First-principles data

Calculations on Ti4PAsSb2 (P2/m) with HSE06 hybrid DFT (remark: doubtful: it includes the strain energy of another functional's geometry) yield a formation energy of -0.79 eV atom⁻¹. With HSE06 hybrid DFT, we obtain for Co1 Fe1 In1 (I4mm, #107) (remark: doubtful: it includes the strain energy of another functional's geometry) a formation energy of 0.00 eV atom⁻¹. Calculations on Al2 Co4 Cr1 Ni1 (R-3m, #166) with r2SCAN meta-GGA yield a formation energy of -0.21 eV atom⁻¹. With SCAN, we obtain for C3 N6 Y2 (C2/m, #12) (remark: doubtful: it includes the strain energy of another functional's geometry) a formation energy of -1.01 eV atom⁻¹. Calculations on Ni2 P4 Pd2 Ti3 (Pm, #6) with MACE-MPA-0 (machine-learned potential) yield a formation energy of -0.89 eV atom⁻¹. Calculations on Al1 In5 P4 Sb2 (Cm, #8) with DFT (PBEsol) yield a formation energy of -0.16 eV atom⁻¹. Calculations on Au1 Sb1 Sn4 (R-3m, #166) with r2SCAN+SOC yield a formation energy of 0.07 eV atom⁻¹. With MS-B86bl, we obtain for Ce1 Pd2 Zn3 (P6/mmm, #191) (remark: doubtful: it includes the strain energy of another functional's geometry) a formation energy of -0.57 eV atom⁻¹. Calculations on In1 S2 Sc1 (R3m, #160) with vdW-DF2 yield a formation energy of -1.56 eV atom⁻¹. Calculations on Ca1 O6 P1 Pd1 (P312, #149) with r2SCAN meta-GGA yield a formation energy of -1.75 eV atom⁻¹. With SevenNet-0 (machine-learned potential), we obtain for Ag1 Co4 Rh3 (Pmm2, #25) a formation energy of 0.17 eV atom⁻¹. Calculations on Hf2 Nb1 Se2 Te4 (P3m1, #156) with r2SCAN+rVV10 yield a formation energy of -0.80 eV atom⁻¹.